Calculated properties

[r²SCAN+rVV10] Hg2KMo2NbSe4Te2 in C2: formation energy = -0.7 eV/atom
[r²SCAN] I-Cu2Se4W: formation energy = -0.4 eV/atom
[PBEsol] CGeMoZr in P-6m2: formation energy = -0.6 eV/atom
[HSE06] GeLi2S4Sr in I-42m: formation energy = -1.4 eV/atom
[r²SCAN] FeNiSb6 in Pn-3: formation energy = -0.1 eV/atom
[HSE06] BiNbO6Rb2 in Fm-3m: formation energy = -1.7 eV/atom
[r²SCAN] Ba4BiZr2SbO12 in R3: formation energy = -2.9 eV/atom
[LDA] CMgSc3 in Pm-3m: formation energy = -0.3 eV/atom
[HSE06+D3] Cl2FSb in Pnma: formation energy = -1.4 eV/atom
[HSEsol] CsPtBS3 in Cmcm: formation energy = -0.6 eV/atom
[r²SCAN] parawollastonite (CaSiO3) in P21/c: formation energy = -3.3 eV/atom; vs expt.: CaSiO3 (pseudo-wollastonite): formation enthalpy = -1628.4 kJ/mol (298 K)
[r²SCAN] CuPtTe2 in P-3m1: formation energy = -0.1 eV/atom
[r²SCAN] Bi4O13Si3Zn in P63: formation energy = -2.1 eV/atom
[r²SCAN+rVV10] Cu2HgSnTe4 in I-4: formation energy = -0.2 eV/atom
[r²SCAN] IrRe6 in P63/m, spin-restricted: formation energy = -0.1 eV/atom
[r²SCAN] Be13MgTe14 in P3: formation energy = -0.5 eV/atom